Simulation summary

crystal & symmetry & functional & bulk modulus [GPa] \\
\hline
AgCuCdSiS4 & Pc & r2SCAN+rVV10 & 75 \\
Nb₅Ta₂Ti₄ & #2 & r2SCAN meta-GGA & 150 \\
Gd24ScGa7O48 & Cm & r2SCAN meta-GGA & 144 \\
Sn₇Ag₂₄Fe & #44 & r2SCAN meta-GGA & 91 \\
Ga₅W₂ & #127 & r2SCAN meta-GGA & 157 \\
NiP₄O₁₁ & #2 & r2SCAN+U & 40 \\
Sc8Ti9WB36 & R-3m & r2SCAN meta-GGA & 235 \\
RaBaO₄ & #65 & r2SCAN+rVV10 & 79 \\
Gd2Mo3O12 & P-421m & r2SCAN meta-GGA & 62 \\
ordered Ta₂Se₀.₅S₀.₅ & #99 & r2SCAN+D4 & 83 \\
Co₆Mn₅Ge & #164 & r2SCAN meta-GGA & 208 \\
InCd₃Y₄ & #166 & r2SCAN+rVV10 & 65 \\
AgCu₄Sm & #216 & r2SCAN meta-GGA & 116 \\
Ga₃PdSr & #63 & r2SCAN+rVV10 & 78 \\
Ru₄W₁₁ & #136 & r2SCAN meta-GGA & 323 \\
SnMgAg₂Te₄ & #121 & r2SCAN meta-GGA & 40 \\